crystal	space group	case	method	remark	result
monoclinic Bi3 Cu12 Pd2	C2, monoclinic	non-spin-polarized	r²SCAN+rVV10	-	V/N 15 Å3/atom
orthorhombic Ni1 O3 Pd2	Cccm, orthorhombic	-	r²SCAN+U	-	maximum local magnetic moment 1.60 Bohr magnetons; volume magnetization μ<sub>0M</sub> 0.00 T; E(lowest non-FM order) − E(FM) -13 meV per magnetic atom
monoclinic C3 Mg4 Se1 Y2	P2<sub>1</sub>/m, monoclinic	-	DFT (r2SCAN)	-	ρ<sub>calc</sub> 3.37 g/cm^3; formation energy with respect to competing phases 75 meV atom⁻¹; cohesive energy 4.54 eV/atom; Fermi-level density of states 0.27 per eV per atom
monoclinic S7 Ti1 V2	P2<sub>1</sub>/m, monoclinic	-	r²SCAN+rVV10	the magnetic order is undecided	maximum local magnetic moment 1.27 Bohr magnetons; spin polarization ratio at the Fermi energy (absolute value) 97 %
Rh2SiB	P-3m1	-	DFT (r2SCAN)	-	formation energy per atom -0.4 eV/atom
tetragonal O8 Sc1 V6	I-42m, tetragonal	element: Li	the filling of voids (a learned potential's choice of filling)	-	inserted Li per f.u. 1
Cr3MnAl2	P4mm	double counting: fixed, bands: r2scan, kelvin: 600	r²SCAN+DMFT at 600 K with a fixed double counting	-	share of the density of states projected onto magnetic ions at the poorer gap edge in dynamical mean-field theory (0 if there is no gap or a wide band sets it) 0.00 %
orthorhombic Al1 Ge1 N3 Zn1	Pna2<sub>1</sub>, orthorhombic	-	DFT (r2SCAN)	-	calculated electronic band gap 2.9 eV
V4Mn4C	P4/mmm	-	DFT (r2SCAN)	-	ρ<sub>calc</sub> 6.60 g/cm^3; formation energy with respect to competing phases 46 meV atom⁻¹; cohesive energy 4.62 eV/atom; Fermi-level density of states 0.47 per eV per atom
monoclinic Ag1 Mo1 O5 Sc1	C2/m, monoclinic	-	DFT (r2SCAN)	-	V/N 16 Å3/atom
triclinic Ag9 Bi20 Cr1 Cs40 Na10	P-1, triclinic	-	DFT (r2SCAN)	-	ρ<sub>calc</sub> 4.73 g/cm^3; formation energy with respect to competing phases 13 meV atom⁻¹
monoclinic Fe6 Mn4 O15	C2/c, monoclinic	-	hybrid DFT (HSE06)	-	calculated E<sub>g</sub> (direct) 2.43 eV; ρ<sub>calc</sub> 5.24 g/cm^3; formation energy with respect to competing phases 30 meV atom⁻¹
Ta4MnFe	P4/nmm	-	DFT (r2SCAN)	-	calculated electronic band gap 0.0 eV
rhombohedral Al1 As1 Ni1 Se1	R-3m, rhombohedral	-	r²SCAN+rVV10	-	formation energy per atom -0.6 eV/atom
Li2Y2Ge2Mo9O24	P3m1	-	r²SCAN+rVV10	-	formation energy per atom -2.3 eV/atom
ScAl4Bi4	Pm	-	r²SCAN+rVV10	-	V/N 26 Å3/atom